| Crystal | Case | Method | Remark | Result |
|---|---|---|---|---|
| GaN (gallium mononitride) | silver interstitial defect, charge +1 | r2SCAN | such values missed their lab check, which had only other elements | initial-state Ga 2p core-level binding energy shift relative to the pristine crystal for an atom 1.1 Å from the defect center 1.34 eV; mean initial-state Ga 2p binding energy shift of 2 atoms at 3.0 Å from the defect centre, relative to the pristine crystal 0.69 eV; gallium 2p initial-state chemical shift in binding energy, referenced to the perfect lattice and averaged over the 2 atoms in the lower-valued of 2 distinct sets lying 3.3 Å from the centre of the defect 0.34 eV; average initial-state Ga 2p core-level shift (CLS, binding-energy scale) from pristine bulk for 2 atoms in the shell 3.3 Å from the defect center, higher in value of the shell's 2 environments 0.68 eV; initial-state Ga 2p core-level binding energy shift relative to the pristine crystal for an atom 3.6 Å from the defect center 0.75 eV |
| GaAs (gallium monoarsenide) | complex formed by gallium-site boron and gallium-site copper, charge 0 | r2SCAN | such values missed their lab check, which had only other elements; the ground state's spin is unsure; one k-point can split like atoms by about 0.3 eV | initial-state Ga 2p ΔBE referenced to the defect-free host (1 atom, distance to defect center 3.3 Å, algebraic minimum over 2 nonequivalent sites at that distance) -0.06 eV; average initial-state Ga 2p core-level shift (CLS, binding-energy scale) from pristine bulk for 2 atoms in the shell 3.3 Å from the defect center, higher in value of the shell's 2 environments 0.04 eV; initial-state Ga 2p core-level binding energy shift relative to the pristine crystal for an atom 3.4 Å from the defect center -0.10 eV; mean initial-state Ga 2p binding energy shift of 2 atoms at 4.5 Å from the defect centre, relative to the pristine crystal -0.18 eV; initial-state Ga 2p core-level binding energy shift relative to the pristine crystal for an atom 5.1 Å from the defect center 0.02 eV; initial-state Ga 2p core-level binding energy shift relative to the pristine crystal for an atom 5.2 Å from the defect center 0.02 eV |